| Formula | Space group | Case | Method | Remark | Result |
|---|---|---|---|---|---|
| triclinic Na2B2Se7 | P-1 | neutral vacancy on the Se sublattice (V_Se) (site 2 of 4), 44-site supercell, all Δμ = 0 relative to the elemental phases | HSE | - | defect formation energy 0.77 eV |
| rhombohedral RbCaCl3 | R3c | neutral vacancy on the Ca sublattice (V_Ca), 40-site supercell, all Δμ = 0 relative to the elemental phases | r2SCAN+D3(BJ) | - | defect formation energy 10.73 eV |
| tetragonal Ra2SH2 | I4/mmm | - | PET-MAD-S 1.6 (machine-learned potential) | - | volume 25.5 Å³/atom |
| Rb2MgHF3 | - | (100) film, about 10 Å thick ({100} on the underlying tetragonal axes), with Tl for the outermost Rb | HSE | - | ionization energy 5.76 eV |
| ThFe2Si2 | I4/mmm | neutral Fe interstitial, 25-atom cell, from the pure elements | r²SCAN | - | defect formation energy 2.85 eV |
| tetragonal Co4Ga3Ge | P4/mmm | (110) facet, d_slab = 10.0 Å | GGA-PBEsol | - | computed band gap 0.00 eV |
| Pd5Au2Ag | Pbam | neutral Au vacancy, 32-atom cell, from the pure elements | r2SCAN+SOC | doubtful: it includes the strain energy of another functional's geometry | defect formation energy 1.71 eV |
| cubic Rb2ReBr6 | Fm-3m | - | r²SCAN | not the ground state | net moment 0.33 μB/atom |
| triclinic Ga6Al2P7Sb | P1 | In-for-Al substitution (In_Al) (next to 2 P and 2 Sb), site fraction 1/4 | r2SCANh | - | computed widest gap near the Fermi level 1.297 eV; computed gap between filled and empty levels 1.297 eV |
| tetragonal YPd2Ge2 | I4/mmm | (100) facet, d_slab = 6.3 Å | MACE-MPA-0 (machine-learned potential) | - | surface energy 1.16 J/m2 |
| tetragonal Sr3AlO4F | I4/mcm | Cd-for-Al substitution (Cd_Al), site fraction 1/4 | optB86b-vdW | doubtful: it includes the strain energy of another functional's geometry | substitution energy 7.82 eV |
| trigonal SbTeCl | P3m1 | nanosheet, 2L | PBEsol+D3(BJ) | - | mean electron mass 0.17 m_e |